With r2SCAN, we obtain for La9Sn3C2 (space group P-3m1) a states at the Fermi level of 0.76 per eV per atom.
With r2SCAN, we obtain for CsEuCr2O8 (space group P-3m1, no. 164) an electrons per atom (filled shells, Cs 5p) of 6.0, a band centre from the valence band top (filled shells, Cs 5p) of -5.83 eV, an electrons per atom (filled shells, Eu 5d) of 1.1, a band centre from the valence band top (filled shells, Eu 5d) of -2.93 eV, an electrons per atom (filled shells, Eu 4f) of 6.2 and a band centre from the valence band top (filled shells, Eu 4f) of -0.79 eV.
Calculations on Cs(C2HO4)(C2H2O4)·2H2O (space group P-1, no. 2) with r²SCAN+rVV10 yield an elastic constant (C24) of -6.2 GPa, an elastic constant (C25) of 0.6 GPa, an elastic constant (C26) of 4.1 GPa, an elastic constant (C34) of -14.7 GPa, an elastic constant (C35) of 3.2 GPa and an elastic constant (C36) of 2.4 GPa.
With r2SCAN, we obtain for BaAg2Zn4 (space group I4/mmm) a plasma frequency of 4.68 eV, a rms Fermi velocity of 7.57 ×10⁵ m/s, a resistivity times mean free path of 17.7 ×10⁻¹⁶ Ω m², a lowest plasma frequency of 4.58 eV, a highest plasma frequency of 4.88 eV and a resistivity times mean free path along best axis of 15.9 ×10⁻¹⁶ Ω m².
With r²SCAN+rVV10 shifted to the HSE06 gap, we obtain for Mg2CdCl6 (space group C2/m) a refractive index at 589 nm (at 37° from a) of 1.75, a refractive index at 589 nm (along b) of 1.78 and a refractive index at 589 nm (at 48° from c) of 1.79.
Calculations on GaV2O5 (space group C2/c, no. 15) with r²SCAN+U yield a field gradient Vzz (Ga) of 3.02 ×10²¹ V/m², a field gradient's asymmetry (Ga) of 0.82, a quadrupole coupling size (Ga) of 12.5 MHz and a highest NQR line (Ga) of 6.90 MHz.
With r²SCAN+U, we obtain for lithium cobalt arsenate (LiCoAsO4) (space group Pnma, no. 62) a bulk over shear modulus of 1.94, a longitudinal sound speed of 5.95 km/s, a transverse sound speed of 3.29 km/s, a mean sound speed of 3.66 km/s, a Debye temperature of 492 K and a minimum lattice thermal conductivity of 1.4 W/(m K).
Calculations on ZnScTe (space group R-3m) with r²SCAN+rVV10 yield a width of hyperbolic range of 0.21 eV and a mean interband ε2 from 800 to 2500 nm of 6.6.
Calculations on SrIr2InSn (space group P4/nmm, no. 129) with r2SCAN yield an energy of formation of -0.48 eV per atom.
Calculations on Mg2Pd2In (space group Immm, no. 71) with r2SCAN yield a colour CIELAB (L*) of 79, a colour CIELAB (a*) of 1, a colour CIELAB (b*) of 7 and a colour CIELAB (C*) of 7.
Calculations on K2TlUBr6 (space group C2/m, no. 12) with r²SCAN+U yield an energy of formation of -1.70 eV per atom.
With HSE06, we obtain for Ni4FeS4 (space group I-42m, no. 121) a calculated gap of one spin of 1.31 eV.